DFT results

| Crystal | Space group | Functional | Remark | Result |
|---|---|---|---|---|
| Cs2ZnCl3F2 | Amm2 | SevenNet-l3i5 (machine-learned potential) | - | shear modulus (Hill average) 5.90 GPa; Young's modulus (Hill average) 15.05 GPa; highest zone-centre vibration of the computed cell 332.7 cm⁻¹; Poisson's ratio (Hill average) 0.275; longitudinal speed of sound in a polycrystal 2.379 km/s; transverse speed of sound in a polycrystal 1.325 km/s |
| ZnCdAl$_{2}$As$_{2}$O$_{2}$ | P2$_{1}$, #4 | PBEsol0 | - | shear modulus (Hill average) 30.74 GPa; Young's modulus (Hill average) 82.53 GPa; highest zone-centre vibration of the computed cell 685.3 cm⁻¹; energy of mixing from ZnAlAsO and CdAlAsO in the Pca21 structure -2.179 meV/atom; Poisson's ratio (Hill average) 0.342; longitudinal speed of sound in a polycrystal 5.054 km/s |
| Sr$_{2}$LaNbO$_{6}$ | C2/m, #12 | SevenNet-0 (machine-learned potential) | - | shear modulus (Hill average) 46.23 GPa; Young's modulus (Hill average) 122.6 GPa; Poisson's ratio (Hill average) 0.326; longitudinal speed of sound in a polycrystal 5.786 km/s; transverse speed of sound in a polycrystal 2.939 km/s; elastic Debye temperature 392.4 K |
| Ga$_{4}$As$_{2}$BiP | I$\bar{4}$, #82 | PBEsol | - | shear modulus (Hill average) 37.50 GPa; Young's modulus (Hill average) 93.82 GPa; highest zone-centre vibration of the computed cell 324.6 cm⁻¹; energy of mixing from Ga2AsBi and Ga2AsP in the I-42d structure 34.50 meV/atom; Poisson's ratio (Hill average) 0.251; longitudinal speed of sound in a polycrystal 4.410 km/s |
| Ru2InSn | P4/mmm | PET-OMAD-S (machine-learned potential) | - | shear modulus (Hill average) 83.18 GPa; Young's modulus (Hill average) 215.5 GPa; elastic constant C11 288.8 GPa; elastic constant C12 114.7 GPa; elastic constant C13 121.7 GPa; elastic constant C33 283.8 GPa |
| HfTiAu$_{2}$ | P4mm, #99 | PET-MAD-S 1.6 (machine-learned potential) | - | shear modulus (Hill average) 59.15 GPa; Young's modulus (Hill average) 154.7 GPa; elastic constant C11 172.0 GPa; elastic constant C12 121.1 GPa; elastic constant C13 108.9 GPa; elastic constant C33 185.7 GPa |
| LaSc$_{2}$In$_{2}$N$_{5}$ | C2/m, #12 | r2SCAN | - | shear modulus (Hill average) 78.16 GPa; Young's modulus (Hill average) 201.7 GPa; Poisson's ratio (Hill average) 0.290; longitudinal speed of sound in a polycrystal 6.347 km/s; transverse speed of sound in a polycrystal 3.451 km/s |
| Zr$_{2}$SnSe$_{3}$Te$_{3}$ | P3m1, #156 | rVV10 | - | shear modulus (Hill average) 13.39 GPa; Young's modulus (Hill average) 34.97 GPa; elastic constant C11 76.12 GPa; elastic constant C12 23.81 GPa; elastic constant C13 12.19 GPa; elastic constant C33 39.51 GPa |
| Al$_{3}$BP$_{4}$ | Cm, #8 | PET-OMAD-S (machine-learned potential) | - | shear modulus (Hill average) 49.62 GPa; Young's modulus (Hill average) 126.4 GPa; highest zone-centre vibration of the computed cell 593.9 cm⁻¹; energy of mixing from BP and AlP in the P63mc structure 176.6 meV/atom; Poisson's ratio (Hill average) 0.274; Vickers hardness (empirical estimate) 7.492 GPa |
| Au$_{3}$Pd$_{2}$In | P$\bar{6}$m2, #187 | PET-OMat-S (machine-learned potential) | - | shear modulus (Hill average) 22.37 GPa; Young's modulus (Hill average) 63.20 GPa; elastic constant C11 126.9 GPa; elastic constant C12 104.6 GPa; elastic constant C13 113.7 GPa; elastic constant C33 209.3 GPa |
| NaBaLaI$_{6}$ | P3, #143 | MACE-MPA-0 (machine-learned potential) | - | shear modulus (Hill average) 9.82 GPa; Young's modulus (Hill average) 25.54 GPa; elastic constant C11 31.26 GPa; elastic constant C12 13.59 GPa; elastic constant C13 18.13 GPa; elastic constant C33 29.85 GPa |
| KFe$_{2}$IO$_{6}$ | R3, #146 | SevenNet-0 (machine-learned potential) | doubtful: the cell is unstable against strain in DFT | shear modulus (Hill average) 19.62 GPa; Young's modulus (Hill average) 52.71 GPa; elastic constant C11 146.2 GPa; elastic constant C12 63.91 GPa; elastic constant C13 13.90 GPa; elastic constant C33 76.41 GPa |
| TiNiIn | P-62m | MACE-MPA-0 (machine-learned potential) | - | shear modulus (Hill average) 43.33 GPa; Young's modulus (Hill average) 116.9 GPa; elastic constant C11 186.4 GPa; elastic constant C12 116.0 GPa; elastic constant C13 106.6 GPa; elastic constant C33 144.8 GPa |
| CaPtAuIn | R3m, #160 | SevenNet-l3i5 (machine-learned potential) | - | shear modulus (Hill average) 20.12 GPa; Young's modulus (Hill average) 54.88 GPa; elastic constant C11 123.5 GPa; elastic constant C12 87.26 GPa; elastic constant C13 42.41 GPa; elastic constant C33 69.17 GPa |
| Cs4GaBr5 | I4 | PBEsol | - | shear modulus (Hill average) 5.39 GPa; Young's modulus (Hill average) 14.05 GPa; elastic constant C11 25.48 GPa; elastic constant C12 6.33 GPa; elastic constant C13 4.07 GPa |
| Sn$_{3}$SiO$_{8}$ | Cmmm, #65 | PET-OMAD-S (machine-learned potential) | - | shear modulus (Hill average) 102.1 GPa; Young's modulus (Hill average) 263.0 GPa; Poisson's ratio (Hill average) 0.288; longitudinal speed of sound in a polycrystal 7.292 km/s; transverse speed of sound in a polycrystal 3.979 km/s; elastic Debye temperature 594.2 K |